Simulation summary

Crystal; Functional; Remark; Valence offset (film less substrate) [eV]; Conduction offset (film less substrate) [eV]
P(010)/CuInSe2(101); r2SCAN+rVV10 with HSE06 band edges; -; 0.548; 0.199
P63mc ZnO(11-20) on Cm AlGa3N4(010) [wurtzite (11-20)]; r2SCAN+rVV10 with HSE06 band edges; -; -0.649; -1.86
ZnPtF6(01-12)/CuInSe2(101); r2SCAN+rVV10 with HSE06 band edges; -; -3.02; 0.506
cubic GaN(110)/VFeSb(110); r2SCAN+rVV10 with HSE06 band edges; -; -1.49; 0.0650
R-3 MgTiO3(01-12) on R-3m KPrO2(10-14); r2SCAN+rVV10 with HSE06 band edges; 4f levels left out; -0.168; 0.0743
K2SnCl6(110)/tetragonal BaTiO3(110); r2SCAN+rVV10 with HSE06 band edges; -; -1.70; -1.29
BaGeO3(001)/Ba2ZrO4(110), fit 2; r2SCAN+rVV10 with HSE06 band edges; -; -1.69; -0.796
Ca4Bi2O(001)/Si(111), fit 3; r2SCAN+rVV10 with HSE06 band edges; -; -0.0890; -0.282
F-43m AlAs(110) on Pnma GeSe(100); r2SCAN+rVV10 with HSE06 band edges; -; -0.527; 0.121
BaTe(100)/Mg2Ge(110); r2SCAN+rVV10 with HSE06 band edges; -; -1.60; 0.0233
YScO3(100)/KHgF3(110); r2SCAN+rVV10 with HSE06 band edges; -; 0.928; 5.06
P-31m CdAs2O6(10-10) on P-6m2 InSe(0001); r2SCAN+rVV10 with HSE06 band edges; -; -3.73; -0.608
SrSe(100)/YOF(0001); r2SCAN+rVV10 with HSE06 band edges; -; 2.70; -1.02
InGaSb2(100) [zincblende (110)]/NiF2(110), fit 4; r2SCAN+rVV10 with HSE06 band edges; -; 3.62; -2.26
P212121 GeF2(101) on R-3m CdCN2(01-12); r2SCAN+rVV10 with HSE06 band edges; -; -2.00; -0.456
CuGaS2(101)/Ca2SiO4(010); r2SCAN+rVV10 with HSE06 band edges; -; 3.04; -0.704
BeTe(110)/monoclinic Ga2O3(100); r2SCAN+rVV10 with HSE06 band edges; -; 3.55; 1.76
CaCd2P2(10-11)/BaSnO3(100); r2SCAN+rVV10 with HSE06 band edges; -; 2.79; 1.82
Rb2Se3(010)/Si(100), fit 2; r2SCAN+rVV10 with HSE06 band edges; -; -1.12; -0.697
ScF3(110)/trigonal Si3N4(10-10); r2SCAN+rVV10 with HSE06 band edges; -; -3.96; -1.31
rhombohedral BaTiO3(11-20)/SiO2(100) [P41212]; r2SCAN+rVV10 with HSE06 band edges; -; 1.39; -2.50
Bi2OS2(001)/PbSe(100); r2SCAN+rVV10 with HSE06 band edges; -; -0.900; -0.271
F-43m SiGe(110) on Fm-3m Tl2PtCl6(110); r2SCAN+rVV10 with HSE06 band edges; -; 2.22; 0.669
BaMg2P2(10-11)/InP(100), fit 4; r2SCAN+rVV10 with HSE06 band edges; -; 0.143; 0.518